Calculated properties

With r2SCAN on HSE06 geometries, we obtain for the H–H complex (H_{i}–H_{i}) in hexagonal lanthana (space group P-3m1) (charge -1, spin 1/2, about C2 symmetry, nucleus: H with 6 O at 2.55 to 2.56 Å and 6 La at 2.63 to 2.66 Å, part of the defect, 3.96 Å from the atom with the most spin) (remark: this charge is never the stable one) an A_iso(¹H) of 1.74 MHz, a ¹H anisotropic hyperfine constant b (A∥ = a + 2b) of 1.05 MHz and a N↑ − N↓ in the atom's Voronoi cell of 0.001 electrons.
Calculations on an In atom (bonded to 5 O; 2.34 Å from the defect) at an O vacancy (charge +2; the missing O was bonded to 3 In; nearest metals In at 2.3 Å, In at 2.3 Å, In at 2.5 Å, In at 3.1 Å and In at 3.2 Å) in amorphous In-Ga-Zn oxide (In:Ga:Zn = 10:1:1) with HSE06 on r2SCAN geometries (remark: such values missed their lab check, which had only other elements; a learned potential made the glass) yield a ¹¹⁵In C_Q of 134 MHz.